Calculated properties

Cd4 S1 Se1 Te2 (space group Pm, monoclinic), +0.5% axial strain in the [010] direction by HSE06 -> theoretical minimum direct band gap 0.680 eV
ordered WS1.5Se0.5 (space group P-6m2, hexagonal), ordering with P-6m2 symmetry, 15% of pairs unlike by r2SCAN -> theoretical minimum direct band gap 1.276 eV
zinc-blende gallium nitride by GW (G₀W₀@LDA) -> theoretical minimum direct band gap 3.067 eV [lab value: band gap = 3.3 eV (zincblende, 0 K, direct)]
I4 Pb1 Sn1 (space group R-3m, rhombohedral), +1% biaxial strain parallel to (0001) by HSE06 -> theoretical minimum direct band gap 2.526 eV
ScAlO3 (scandium aluminate) (space group R3c, rhombohedral), -3.6% [0001] uniaxial strain, lateral dimensions fixed by PBEsol -> theoretical minimum direct band gap 4.762 eV
Ga3AlP2As2 (space group Cm), +1.5% uniaxial strain along [001], other dimensions held by PBE+D3(BJ) -> theoretical minimum direct band gap 1.061 eV
BaMgS2 (space group R-3m) by HSE06@PBE -> theoretical minimum direct band gap 3.664 eV
YAlO3 (yttrium orthoaluminate) (space group R-3c, rhombohedral), +1.5% biaxial strain parallel to (0001) by PBE -> theoretical minimum direct band gap 4.842 eV
Au1 Bi2 Cu1 S4 (space group Pm, monoclinic), +1.5% biaxial strain parallel to (001) by PBE+D3 (remark: doubtful: the gap is so narrow that the bands may be crossed or inverted) -> theoretical minimum direct band gap 0.132 eV
Al1 As1 In2 P2 (space group P3m1, trigonal), +3% biaxial strain parallel to (0001) by HSE06@PBE -> theoretical minimum direct band gap 1.053 eV
AlNbO4 (space group Imm2) by PBEsol -> theoretical minimum direct band gap 3.666 eV
Al1 Ga1 In1 N3 (space group P3m1, trigonal) by PBE0 -> theoretical minimum direct band gap 2.612 eV